Calculated properties

Q: What does scalar-relativistic MP2 give for an isolated pair of neutral K atoms (lowest electronic state found, classical scattering by the repulsive part of the potential, by centre-of-mass energy) (remark: not checked against measurements)?
A: The MTCS at 100 eV is 3.87 Å², the MTCS at 300 eV is 2.08 Å², the MTCS at 1000 eV is 0.939 Å² and the MTCS at 3000 eV is 0.407 Å².

Q: What does scalar-relativistic ωB97M-V give for the selenium–xenon neutral-atom pair in isolation (lowest state found, classical two-body scattering using the repulsive portion of V(R), COM collision energy) (remark: not checked against measurements)?
A: The MTCS at 100 eV is 5.36 Å², the MTCS at 300 eV is 3.29 Å², the MTCS at 1000 eV is 1.79 Å² and the MTCS at 3000 eV is 0.932 Å².

Q: What does scalar-relativistic CCSD(T) give for an isolated pair of neutral La and Lu atoms (lowest electronic state found, classical scattering by the repulsive part of the potential, by centre-of-mass energy) (remark: not checked against measurements)?
A: The MTCS at 100 eV is 5.69 Å², the MTCS at 300 eV is 3.67 Å² and the MTCS at 1000 eV is 2.10 Å².

Q: What does scalar-relativistic ωB97M-V give for the gallium–bismuth neutral-atom pair in isolation (lowest state found, classical two-body scattering using the repulsive portion of V(R), COM collision energy) (remark: not checked against measurements)?
A: The MTCS at 100 eV is 4.86 Å², the MTCS at 300 eV is 3.18 Å², the MTCS at 1000 eV is 1.82 Å² and the MTCS at 3000 eV is 1.00 Å².

Task: estimate the scalar-relativistic r2SCAN result for an isolated pair of neutral H and K atoms (lowest electronic state found, classical scattering by the repulsive part of the potential, by centre-of-mass energy) (remark: not checked against measurements).
Answer: MTCS at 100 eV 0.832 Å², MTCS at 300 eV 0.344 Å², MTCS at 1000 eV 0.0967 Å² and MTCS at 3000 eV 0.0251 Å²

Task: estimate the scalar-relativistic ωB97M-V result for the tin–platinum neutral-atom pair in isolation (lowest state found, classical two-body scattering using the repulsive portion of V(R), COM collision energy) (remark: not checked against measurements).
Answer: MTCS at 100 eV 5.68 Å², MTCS at 300 eV 3.76 Å², MTCS at 1000 eV 2.17 Å² and MTCS at 3000 eV 1.22 Å²

Task: estimate the scalar-relativistic MP2 result for an isolated pair of neutral Os atoms (lowest electronic state found, classical scattering by the repulsive part of the potential, by centre-of-mass energy) (remark: not checked against measurements; far from CCSD(T), as second order isn't enough).
Answer: MTCS at 100 eV 5.13 Å²

Task: estimate the scalar-relativistic LDA result for an isolated pair of neutral Li and Al atoms (lowest electronic state found, classical scattering by the repulsive part of the potential, by centre-of-mass energy) (remark: not checked against measurements).
Answer: MTCS at 100 eV 1.32 Å², MTCS at 300 eV 0.621 Å², MTCS at 1000 eV 0.201 Å² and MTCS at 3000 eV 0.0607 Å²

Task: estimate the scalar-relativistic PBE0 result for the sulfur–technetium neutral-atom pair in isolation (lowest state found, classical two-body scattering using the repulsive portion of V(R), COM collision energy) (remark: not checked against measurements).
Answer: MTCS at 100 eV 3.72 Å², MTCS at 300 eV 2.33 Å², MTCS at 1000 eV 1.19 Å² and MTCS at 3000 eV 0.574 Å²

Task: estimate the scalar-relativistic MP2 result for the cadmium–gold neutral-atom pair in isolation (lowest state found, classical two-body scattering using the repulsive portion of V(R), COM collision energy) (remark: not checked against measurements).
Answer: MTCS at 100 eV 5.73 Å² and MTCS at 300 eV 3.75 Å²

Q: What does scalar-relativistic Hartree-Fock give for the gallium–cesium neutral-atom pair in isolation (lowest state found, classical two-body scattering using the repulsive portion of V(R), COM collision energy) (remark: not checked against measurements)?
A: The MTCS at 100 eV is 5.04 Å², the MTCS at 300 eV is 3.04 Å², the MTCS at 1000 eV is 1.68 Å² and the MTCS at 3000 eV is 0.880 Å².

Q: What does scalar-relativistic ωB97M-V give for the manganese–antimony neutral-atom pair in isolation (lowest state found, classical two-body scattering using the repulsive portion of V(R), COM collision energy) (remark: not checked against measurements)?
A: The MTCS at 100 eV is 4.57 Å², the MTCS at 300 eV is 2.82 Å², the MTCS at 1000 eV is 1.47 Å² and the MTCS at 3000 eV is 0.777 Å².